Calculated properties

Cd2HgSe2Te (space group No. 44) by PET-OMAD-S (machine-learned potential) (remark: without LO-TO splitting) => maximum zone-center phonon frequency (no LO-TO splitting) 177 cm-1
TaNb2W2Mo (space group No. 38) by DFT-PBEsol (remark: without LO-TO splitting) => maximum zone-center phonon frequency (no LO-TO splitting) 268 cm-1
Ti3V2N4 (space group No. 12) by DFT-PBEsol (remark: without LO-TO splitting) => maximum zone-center phonon frequency (no LO-TO splitting) 699 cm-1
RbInPo (space group No. 63) by PET-MAD-S 1.6 (machine-learned potential) (remark: without LO-TO splitting) => maximum zone-center phonon frequency (no LO-TO splitting) 160 cm-1